{"compound": "Ge₇S₃Se₄", "space_group": "#8", "system": "neutral missing Se atom (site 3 of 4), 42-atom supercell, elemental reference states", "method": "r2SCAN", "remark": "doubtful: it includes the strain energy of another functional's geometry", "defect formation enthalpy ΔHf [eV]": 2.44}
{"compound": "Hf₃GaN", "space_group": "#63", "system": "neutral missing Hf atom (15-fold site), 30-atom supercell, elemental reference states", "method": "r2SCAN", "defect formation enthalpy ΔHf [eV]": 3.17}
{"compound": "Sr₂SnO₄", "space_group": "#64", "system": "Bi-for-Sn substitution, sublattice concentration 1/4", "method": "r²SCAN+rVV10", "net magnetic moment of the simulation cell (spin only) [Bohr magnetons]": 1, "largest local spin magnetic moment μ_spin [Bohr magnetons]": 0.193}
{"compound": "K2InBiBr6", "space_group": "R3", "system": "Zn substituting for In, 1 in 4", "method": "mTASK", "calculated largest gap near EF [eV]": 0.925, "calculated HOMO-LUMO energy gap ΔEHL [eV]": 0.000}